Calculated properties

1. magnesium orthosilicate (Mg2SiO4) (P-3m1), +1.5% biaxial strain in the (0001) plane, other dimensions held: evGW0@r2SCAN computed VBM–CBM gap 7.86 eV [experimental value: unstrained Mg2SiO4 (forsterite, Pnma): band gap 7.8 eV]
2. ZnCaBa (P4/nmm): DFT (r2SCAN) cell volume per atom 36.3 Å³ per atom
3. GaAsO4 (F-43m): r2SCAN+D3(BJ) E_f -1.50 eV per atom [experimental value: GaAsO4 (P3121): formation enthalpy -240.6 kcal/mol (298 K)]
4. HfTiCAs (P-6m2): rVV10 E_f -0.85 eV per atom
5. SnGe4Se4Te (R3m): DFT (r2SCAN) (remark: doubtful: the gap is so narrow that the bands may be inverted) electron effective mass m* 0.24 m0
6. TaTlK2Se4 (I-42m), -3.6% biaxial strain in the (001) plane, other dimensions held: hybrid DFT (HSE06) computed VBM–CBM gap 2.84 eV
7. alpha-diplatinum silicide: DFT (LDA) wavenumber of the lowest-lying optical phonon at the Brillouin zone centre (negative if imaginary) 44.61 cm^-1
8. TaNb2Si6 (C222): MACE-MPA-0 (machine-learned potential) E_f -0.54 eV per atom
9. Be2LiNaSb2 (P-3m1), +3.6% uniaxial strain along [11-20]: DFT-PBEsol (remark: without LO-TO splitting) highest phonon wavenumber at q = 0 (without LO–TO splitting) 465 cm^-1
10. Sn2CuAu2Ni (Immm), +2.25% uniaxial strain along [001], other dimensions held: DFT (r2SCAN) (remark: without LO-TO splitting) highest phonon wavenumber at q = 0 (without LO–TO splitting) 175 cm^-1
11. ilmenite CdSnO3 (R-3), +2.4% biaxial strain in the (10-10) plane: RS-DDH computed VBM–CBM gap 3.14 eV [experimental value: unstrained CdSnO3 (ilmenite, R-3): band gap 3.07 eV]
12. Gd2S3-type scandium oxide: DFT (LDA) computed direct band gap 2.277 eV [experimental value: Sc2O3 (cubic, Ia-3): band gap 6.0 eV]
13. MnAu5 (P-62m), at 3 GPa: LDA (VWN) magnetization M 0.70 Bohr magnetons per atom
14. Ca3ZnO4 (Cmmm), -2.4% uniaxial strain along [001]: DFT (r2SCAN) strain energy 3.616 meV per atom, uniaxial stress (tension positive) -3.931 GPa
15. IrBiTe (Pca21): BEEF-vdW cell volume per atom 24.6 Å³ per atom
16. L12 InMg3: SG4 mean density of states in a window of roughly ±0.2 eV centred on E_F 0.398 states/eV per atom, Fermi velocity averaged over the Fermi surface 10.61 10⁵ m/s